Calculated properties

Task: estimate the DFT (r2SCAN) result for monoclinic PtPd₃Sc (No. 12).
Answer: density of electronic states at εF 0.55 per eV per atom

Task: estimate the DFT (r2SCAN) result for trigonal Tc₂CaBa₃O₉ (No. 164).
Answer: electron eff. mass (ab plane) 2.4 mₑ and electron effective mass along c 1.2 mₑ

Task: estimate the DFT (r2SCAN) result for cubic PbHgNa₂ (No. 216).
Answer: bare intraband plasma frequency ħω_p 3.34 eV, lowest plasmon energy 9.41 eV, solar absorptance αs (opaque) 43 %, daylight transmittance of a 10 nm film 13 % and average interband ε₂ between 800 and 2500 nm 21

Task: estimate the r²SCAN+rVV10 shifted to the HSE06 gap result for HgZn3Te4 (Pmn21).
Answer: long-wavelength refractive index 2.85, high-frequency dielectric constant 8.10, RI at 589 nm 3.22, long-wavelength Δn 0.035, optical birefringence at 589 nm 0.097 and threshold energy for direct absorption of 1 per micrometer 1.73 eV